DFT results

Within rev-vdW-DF2, the bond scission step SiH3Cl* → SiH2Cl* + H* on the Co/Si-terminated (100) facet of CoSi at an initial coverage of 8.5 Cl* per nm² (lateral cell area: 1.17 nm²) (remark: this method missed its lab check on clean surfaces' barriers; the surface itself rearranges) is found to have an energy of the activated complex relative to the reactant in the gas phase of 0.58 eV.
CH2CNH on Co/Si-terminated CoSi2(110) was studied in rev-vdW-DF2, where its N–H bond distance in the adsorbate equals 1.03 angstrom.
Within r2SCAN, As on Ga's site in zinc-blende GaP [F-43m] (in its lowest form at each charge) (remark: not checked against measurements) is found to have a defect relaxation volume for q = 0 of 9.2 Å³, a strain derivative of the formation energy in charge state 0 under tensile biaxial strain in the (001) plane of -58 meV/% and a slope of defect formation energy vs. axial tensile strain, uniaxial stress in the [110] direction, q = 0 of -29 meV/%.
An O atom (bonded to 2 In and 1 Ga; 1.63 Å from the defect) at interstitial H (charge +1; as a hydroxyl; nearest metals In at 2.6 Å, Ga at 2.7 Å, In at 2.7 Å, In at 2.8 Å and In at 2.8 Å) in amorphous phase of In-Ga-Zn-O with 3:1:1 cation stoichiometry was studied in r2SCAN (remark: such values missed their lab check; a learned potential made the glass), where its ¹⁷O NMR quadrupolar coupling parameter C_Q equals 4.33 MHz and its EFG tensor asymmetry equals 0.20.
Within rev-vdW-DF2, the reaction Ta(HN(CH3)2)(N(CH3)2)4(NH2)* → Ta(N(CH3)2)4(NH2)* + HN(CH3)2* on N-terminated ε-TaN(10-11) (remark: this method missed its lab check) is found to have an ETS − EIS, with the adsorbed reactant as initial state of 0.31 eV.
A C monovacancy complexed with a substitutional P impurity at the Si site in 3C-silicon carbide [No. 216] (3C polytype, charge +2, spin 1/2, about C3v symmetry, nucleus: P with 3 C at 1.82 Å, part of the defect and with the most spin) was studied in DD-PBE0 on HSE06 geometries, where its Voronoi spin population of the atom equals 0.328 electrons.
Within rev-vdW-DF2, near-surface outward diffusion of atomic O in the Si-terminated PtSi(011) slab (axes b < a < c, the most weakly bound atom of an adsorbed layer of 5.1 O atoms/nm² (4 per cell), with the others left on the surface, from its most stable site 2.37 to 4.73 Å deep to that up to 2.37 Å deep) (remark: not checked against measurements; the layer reconstructs the surface, and other reconstructions may be lower; a host atom moved far off its site) is found to have a rate prefactor ν at 300 °C of 5.2e+12 s⁻¹.
H at an interstitial site complexed with a substitutional C impurity at the O site in ordered Hf0.5Zr0.5O2 [No. 7] (at an O site coordinated by 2 Hf and 2 Zr (mean distance 2.19 Å), magnetic moment 1 μB in charge state 0 and 0 μB in charge state -1, metastable configuration in charge state 0) was studied in HISS (remark: one charge is never the lowest (negative U)), where its mass-weighted atomic displacement between the relaxed 0 and -1 charge states equals 2.72 amu^½ Å and its ΔR_max between charge states 0 and -1 equals 0.23 angstrom.
F at an interstitial site in amorphous InGaZnO4 formed by cooling at 3 K/ps was studied in HSE06 (remark: a learned potential made the glass; not checked against measurements; a lower hop is often missed; one hop doesn't show how mobile it is), where its site-to-site σ of the lowest single-hop barrier, F moving in charge state -1 equals 0.40 eV.
Within r2SCAN, Zn at the Σ13 (431)[-111] symmetric tilt grain boundary in fcc Cu (one solute atom per 0.98 nm²) (remark: this method missed its lab check) is found to have a ΔE_seg for the most stable segregation site, bulk Cu substitutional reference (negative = attractive) of -0.19 eV.
Cleavage on the (101) plane of tetragonal titania [No. 141] (anatase structure) was studied in r2SCAN (remark: this method missed its lab check; may depend on the slab's thickness; leaves out plastic flow and lattice trapping), where its minimum Griffith mode-I fracture toughness over crack-front directions equals 0.52 MPa m^0.5 and its Griffith K_Ic for the toughest crack-front direction equals 0.56 MPa m^0.5.
the CO2 adsorption complex on clean Ti(0001) (coverage 0.84 × 10¹⁴ cm⁻², molecular state) was studied in r2SCAN+rVV10 (remark: the slab's magnetism is unchecked; the slab's magnetism is probably much exaggerated), where its min. d(O–Ti), adsorbate O to surface Ti equals 2.11 angstrom, its min. d(C–Ti), adsorbate C to surface Ti equals 2.08 angstrom and its largest adsorption-induced change in C-O bond length equals 0.224 angstrom.
Within PBEsol, the band of the O-H stretch of weakly hydrogen-bonded OH bonded to Si (the higher in wavenumber of 2 such; one mode per cell) at the reacting site before the step O-HfBr3* + NH3 → O-HfBr2(NH2)* + HBr (earlier: HfBr4 binds at O-H and loses Br as HBr) on alpha-cristobalite SiO2 (101) surface carrying 4.9 × 10¹⁴ single silanols/cm² (A_cell = 1.6 nm²) (remark: not checked against measurements) is found to have an out-of-plane IR intensity per cell of 1.2 km/mol.
Within r2SCAN + defect scattering theory, a Ti monovacancy complexed with C at an interstitial site in orthorhombic titanium monosilicide [No. 62] (in a hole beside the vacant site) (remark: not checked against measurements; only the initial slope, as a whole at.% may add far less) is found to have a Tr(Δρ0)/(3c) (c → 0) of 104 μΩ cm per at.%, a residual resistivity increase per at.% of defects along [100], dilute limit of 113 μΩ cm per at.%, a b-axis residual resistivity per atomic percent in the dilute limit of 102 μΩ cm per at.% and an out-of-plane (c-axis) residual resistivity per at.%, dilute limit of 97.9 μΩ cm per at.%.
An N atom (in C16H41N4Ta; bonded to H, 2 C and Ta; donating an H bond to O) of reacted Ta(NtBu)(NEt2)3 (turned into C16H41N4Ta (with H2 from the slab, on O)) on a-Al2O3 functionalized with OH at 7.2 groups/nm² (θ = 0.45 nm⁻²) was studied in r2SCAN on r2SCAN+rVV10 geometries (remark: one small patch, and a learned potential made the glass; the surface is metastable, as it has a lower form; other products may be lower), where its Bader effective charge of nitrogen in the ground state equals -1.24 e, its Bader charge of N with the core hole (hole charge included) equals -1.22 e and its Bader electron gain ΔN of the adsorbate in response to core ionization (overestimates the transferred charge) equals 0.11.
Within r2SCAN, an In atom (bonded to 6 O; to 5 O without the defect; 2.96 Å from the defect) at interstitial H (charge -1; as a hydroxyl; nearest metals Ga at 2.3 Å, Ga at 2.5 Å, Ga at 2.5 Å, Ga at 2.6 Å and In at 3.0 Å) in amorphous In-Ga oxide (In:Ga = 1:2) (remark: not checked against measurements; a learned potential made the glass; metals trap two of the electrons, and in HSE06 such forms are almost never as stable as charge +1; includes a lasting rearrangement of the glass; without the cell's charged background, about 0.2 eV higher per unit of positive charge; with the core hole its sign may differ) is found to have an initial-state In 1s core-level shift (CLS) from the mean In binding energy in the defect-free film of 0.69 eV and an initial-state indium 1s core-electron binding energy minus that of the same atom without the defect of 0.15 eV.
Within HSE06 ΔSCF on r2SCAN+rVV10 geometries, a C atom (in C12H29N3Ta; bonded to N and 3 C) of the adsorbed product of the step O-H* + Ta(NtBu)(NEt2)3 → O-Ta(NtBu)(NEt2)2* + HNEt2 on hydroxylated monoclinic ZrO2(001) surface (7.5 bridging OH/nm²) (θ = 0.93 nm⁻²) (remark: its lab check passed, but had no case like this; the product may have lower forms) is found to have a C 1s core ionization energy (relative to the vacuum level of the surface with no adsorbate, calibrated using one experimental peak) of 290.60 eV.
Within HSE06, a substitutional F impurity at the O site complexed with a substitutional F impurity at the O site in wurtzite beryllia [No. 186] (ground-state configuration in each charge state) (remark: not checked against measurements) is found to have a hydrostatic strain-induced shift in formation energy for charge state q = 0 at ΔV/V = -1.5% of 183 meV, a hydrostatic strain-induced shift in formation energy for charge state q = 0 at ΔV/V = +1.5% of -185 meV, a change in defect formation energy at -2% biaxial strain in the (001) plane for charge state 0 of 616 meV, a change in defect formation energy at +2% biaxial strain in the (001) plane for charge state 0 of -609 meV, a formation energy at -1% strain under [100] uniaxial stress relative to the unstrained crystal, charge state 0, energetically most favourable orientation of 90 meV and a formation energy at +1% strain under [100] uniaxial stress relative to the unstrained crystal, charge state 0, energetically most favourable orientation of -165 meV.
Within PBEsol, the layered Ruddlesden-Popper perovskite Sr4Hf3O10 ((001)-oriented film under -2% biaxial strain, space group P21/c) (remark: not checked against measurements; the Ruddlesden-Popper cell can't hold tilts that may lower it) is found to have a deformation energy vs. the unstressed lattice of 140.6 meV per formula unit and a mean biaxial stress (negative if compressive) of -3.5 GPa.
A gain peak (mostly the antisymmetric N-H stretch of weakly hydrogen-bonded NH2 bonded to Si) in the infrared difference spectrum (after less before, reacting groups only, field normal to the surface, 20 cm-1 line width) of the step N-H* + Ru(EtCp)(dmpd) → N-Ru(EtCp)* + Hdmpd (dmpd = 2,4-dimethylpentadienyl) on β-Si3N4(0001) with NH2 and NH coverages of 6.0 and 6.0 nm⁻² (A_cell = 1.5 nm²) was studied in r2SCAN+rVV10 (remark: not checked against measurements; the product may have lower forms), where its per-cell gain in infrared absorption intensity, given as that of one equally tall line equals 7.3 km/mol.
The reaction Si-O + H2S → Si-SH + H-O of one molecule with one Si-O bond in amorphous HfSiO4 (mean over 3 typical bonds) was studied in PBE0-D3(BJ) on r2SCAN+rVV10 geometries (remark: the same calculation in r2SCAN+rVV10 missed its lab check on reaction energies; a learned potential made the glass; the search is unsure in glasses with a metal), where its energy of reaction from the separated gas molecule and glass, negative when energetically favored equals 1.24 eV.
A Zn atom (bonded to 4 O; 3.92 Å from the defect) at an O vacancy (charge 0; the missing O was bonded to 2 Ga and 1 Zn; nearest metals Zn at 1.5 Å, Ga at 1.6 Å, Ga at 1.8 Å, Ga at 3.1 Å and Ga at 3.3 Å) in a-Ga-Zn-O (cation ratio Ga:Zn = 2:1) was studied in LAK on r2SCAN geometries (remark: such values missed their lab check; a learned potential made the glass), where its ⁶⁷Zn quadrupole coupling constant (C_Q) equals 24.6 MHz.
Within HSE06, a substitutional Ti impurity at the Hf site complexed with a substitutional N impurity at the O site in m-hafnia (charge +2, spin 1/2, on the O site with 3 Hf at a mean 2.08 Å, about C1 symmetry, nucleus: Ti with 6 O at 1.92 to 2.26 Å and 1 N at 2.01 Å, part of the defect, 2.01 Å from the atom with the most spin) (remark: transition-metal guests' couplings missed their lab check; much of the isotropic part may be the PAW potential's error; the orbital term is left out, and may be large) is found to have a principal titanium-47 hyperfine parameter closest to zero of 0.30 MHz, a ⁴⁷Ti principal hyperfine coupling constant (intermediate in magnitude) of 1.38 MHz, a ⁴⁷Ti principal hyperfine coupling constant (largest in magnitude) of 1.94 MHz and a core correction A1c to the isotropic ⁴⁷Ti HFCC of -2.40 MHz.
Ti at an interstitial site in hexagonal Ta2AlC [No. 194] was studied in optB86b-vdW on r2SCAN geometries (remark: not checked against measurements; a lower, disordered structure isn't counted; a lower resting form isn't counted; it pushes an atom of Al off its site), where its E_sol(Ti) vs. bulk Ti equals 2.38 eV.